- non-crystalline Ta₂O₅ with 4.7 surface OH groups per square nanometer, reaction O-H* + Ru(EtCp)(dmpd) → O-Ru(dmpd)* + EtCpH (Ru(EtCp)(dmpd) = (2,4-dimethylpentadienyl)(ethylcyclopentadienyl)ruthenium), lateral cell area 1.27 nm², under 10 Pa of gas: transition-state theory on ωB97M-V//r2SCAN+rVV10 (remark: r2SCAN+rVV10 missed its lab check on sticking probabilities; one patch of a glass that a learned potential made; the saddle may be that of another motion; the slab has a lower form; with estimated vibrations) log10 of the rate constant of the reaction from the adsorbed state in s⁻¹ (250 °C) -2.3
- bare Cu(111) surface, reaction [C5H4N]* + Ru(EtCp)2 → EtCp* + [C5H4N]Ru(EtCp)* (Ru(EtCp)2 = bis(ethylcyclopentadienyl)ruthenium) at a full inhibitor layer of pyridine (bound by pyridine → C5H4N* + ½ H2; 4.7 per nm²), less one molecule per cell,, lateral cell area 1.48 nm², under 10 Pa of gas: transition-state theory on optB88-vdW//r2SCAN+rVV10 (remark: not checked against measurements; from a constrained structure, not a true saddle; with estimated vibrations) log10 of the rate constant of the reaction from the adsorbed state in s⁻¹ (250 °C) -31.6
- amorphous Al2O3 with 7.2 OH per nm², reaction WF6 → WF5* + F* at a full inhibitor layer of aniline (bound by aniline + OH* → C6H6N* + H2O; 4.5 per nm²), 1.11 nm² cell, gas at 10 Pa: transition-state theory on rev-vdW-DF2//r2SCAN+rVV10 (remark: not checked against measurements; a higher saddle may lie on the way; one patch of a glass that a learned potential made; the slab has a lower form; with estimated vibrations) log10 of the rate constant of the reaction from the adsorbed state in s⁻¹ (400 °C) -9.2
- wurtzite CoO(0001) with 5.7 bridging OH per nm² (a model of cobalt's native oxide), reaction BuSH → SBu* + H* (by S-H scission; BuSH = butanethiol), 1.40 nm² cell, gas at 10 Pa: transition-state theory on optB88-vdW//r2SCAN+rVV10 (remark: r2SCAN+rVV10 missed its lab check on sticking probabilities; a lower path may exist; an unconfirmed saddle; includes a rearrangement of the surface; this method nearly closes the oxide's gap; with estimated vibrations) log10 of the rate constant of the reaction from the adsorbed state in s⁻¹ (250 °C) 9.5
- non-crystalline SiO₂ with 4.1 surface OH groups per square nanometer, reaction O-[C3H9Si]* + TaCl5 → O-TaCl4* + [C3H9Si]Cl at a full inhibitor layer of (dimethylamino)trimethylsilane (bound by SiMe3(NMe2) + H* → SiC3H9* + C2H7N; 2.8 per nm²), less one molecule per cell,, lateral cell area 1.45 nm², under 10 Pa of gas: transition-state theory on ωB97M-V//r2SCAN+rVV10 (remark: not checked against measurements; one patch of a glass that a learned potential made; the slab has a lower form; with estimated vibrations) log10 of the rate constant of the reaction from the adsorbed state in s⁻¹ (400 °C) 0.6
- OH- and NH-terminated β-Si₃N₄(0001) (6.0 OH/nm², 6.0 NH/nm²), reaction MoF6 → MoF5* + F* (opening one of the surface's Si-N bonds), lateral cell area 1.50 nm², under 10 Pa of gas: transition-state theory on HSE06-D3(BJ)//r2SCAN+rVV10 (remark: r2SCAN+rVV10 missed its lab check on sticking probabilities; a lower path may exist; includes a surface proton's move; other bonds change too; the slab has a lower form; with estimated vibrations) log10 of the rate constant of the reaction from the adsorbed state in s⁻¹ (250 °C) -15.4
- bare Ru(0001) surface, reaction aniline → C6H6N* + H* (by C-H scission), lateral cell area 1.01 nm², under 10 Pa of gas: transition-state theory on optB88-vdW//r2SCAN+rVV10 (remark: r2SCAN+rVV10 missed its lab check on sticking probabilities) log10 of the rate constant of the reaction from the adsorbed state in s⁻¹ (250 °C) 5.0
- bare Co(0001) surface, reaction Hf(NMe2)4 → C8H23HfN4* + H* (by C-H scission; Hf(NMe2)4 = tetrakis(dimethylamido)hafnium) at a full inhibitor layer of aniline (bound by aniline → C6H6N* + ½ H2; 2.0 per nm²), less one molecule per cell,, lateral cell area 1.47 nm², under 10 Pa of gas: transition-state theory on rev-vdW-DF2//r2SCAN+rVV10 (remark: not checked against measurements; with estimated vibrations) log10 of the rate constant of the reaction from the adsorbed state in s⁻¹ (250 °C) 4.2
- non-crystalline HfO₂ with 6.7 surface OH groups per square nanometer, reaction Hf(NEtMe)4 → HfC12H32N4(H)* (in which the surface's O-H bond parts, with what it took from the surface in brackets; Hf(NEtMe)4 = tetrakis(ethylmethylamido)hafnium) at a full inhibitor layer of butylphosphonic acid (bound by BuPO3H2 + OH* → PC4H10O3* + H2O; 3.3 per nm²), lateral cell area 1.19 nm², under 10 Pa of gas: transition-state theory on optB88-vdW//r2SCAN+rVV10 (remark: not checked against measurements; an unconfirmed saddle; one patch of a glass that a learned potential made; with estimated vibrations) log10 of the rate constant of the reaction from the adsorbed state in s⁻¹ (250 °C) -5.1
- bare W(110), reaction [C2H5O]* + Hf(MeCp)2Me(OMe) → Me* + [C2H5O]Hf(MeCp)2(OMe) (Hf(MeCp)2Me(OMe) = methoxo(methyl)bis(methylcyclopentadienyl)hafnium) at a full inhibitor layer of ethanol (bound by EtOH → C2H5O* + ½ H2; 6.7 per nm²), 1.48 nm² cell, gas at 10 Pa: transition-state theory on optB88-vdW//r2SCAN+rVV10 (remark: not checked against measurements; a higher saddle may lie on the way; an inhibitor lifts off the surface, over an unknown barrier; from a constrained structure, not a true saddle; includes a rearrangement of the surface; the top may be a constrained point on the way into the layer; with estimated vibrations) log10 of the rate constant of the reaction from the adsorbed state in s⁻¹ (250 °C) -17.1
- clean TiN (100) facet, reaction Mo(PhEt)2 → Mo(PhEt)* + PhEt* (Mo(PhEt)2 = bis(ethylbenzene)molybdenum), lateral cell area 1.16 nm², under 10 Pa of gas: transition-state theory on optB88-vdW//r2SCAN+rVV10 (remark: r2SCAN+rVV10 missed its lab check on sticking probabilities; from a constrained structure, not a true saddle; with estimated vibrations) log10 of the rate constant of the reaction from the adsorbed state in s⁻¹ (250 °C) 2.1
- bare Mo(110) surface, reaction EtOH → C2H5O* + H* (by C-H scission; EtOH = ethanol), lateral cell area 1.12 nm², under 10 Pa of gas: transition-state theory on rev-vdW-DF2//r2SCAN+rVV10 (remark: this method missed its lab check on sticking probabilities; with estimated vibrations) log10 of the rate constant of the reaction from the adsorbed state in s⁻¹ (250 °C) 8.2
- clean (001) surface of C54-type TiSi₂, reaction MoO2Cl2 → MoO2Cl* + Cl* at a full inhibitor layer of acetic acid (bound by AcOH → C2H3O2* + H*; 3.2 per nm²), less one molecule per cell,, lateral cell area 1.57 nm², under 10 Pa of gas: transition-state theory on rev-vdW-DF2//r2SCAN+rVV10 (remark: not checked against measurements; the slab has a lower form; with estimated vibrations) log10 of the rate constant of the reaction from the adsorbed state in s⁻¹ (400 °C) 12.6
- hydroxylated ZrO₂(1̄11) in the monoclinic phase, with 4.5 bridging OH/nm², reaction O-H* + Hf(NMe2)4 → O-Hf(NMe2)3* + HNMe2 (Hf(NMe2)4 = tetrakis(dimethylamido)hafnium) at a full inhibitor layer of butylphosphonic acid (bound by BuPO3H2 + OH* → PC4H10O3* + H2O; 4.5 per nm²), lateral cell area 1.33 nm², under 10 Pa of gas: transition-state theory on optB88-vdW//r2SCAN+rVV10 (remark: not checked against measurements; from a constrained structure, not a true saddle; the reference layer relaxed to a lower form; with estimated vibrations) log10 of the rate constant of the reaction from the adsorbed state in s⁻¹ (250 °C) -102.5
- W native oxide, modeled as a-WO₃ with 4.1 OH/nm², reaction BuPO3H2 → O2P(OH)Bu* + H* (by O-H scission; BuPO3H2 = butylphosphonic acid), lateral cell area 1.46 nm², under 10 Pa of gas: transition-state theory on rev-vdW-DF2//r2SCAN+rVV10 (remark: this method missed its lab check on sticking probabilities; a lower path may exist; one patch of a glass that a learned potential made; with estimated vibrations) log10 of the rate constant of the reaction from the adsorbed state in s⁻¹ (250 °C) 7.2
- AlN(0001) with every outermost Al atom capped, 75% by NH₂ and 25% by NH₃, reaction N-H* + Ru(C6H6)(chd) → N-Ru(chd)(C6H6·H)* (Ru(C6H6)(chd) = (benzene)(1,3-cyclohexadiene)ruthenium), lateral cell area 1.00 nm², under 10 Pa of gas: transition-state theory on HSE06-D3(BJ)//r2SCAN+rVV10 (remark: r2SCAN+rVV10 missed its lab check on sticking probabilities; a higher saddle may lie on the way; a lower path may exist; the polar slab has an unscreened field; with estimated vibrations) log10 of the rate constant of the reaction from the adsorbed state in s⁻¹ (250 °C) -21.6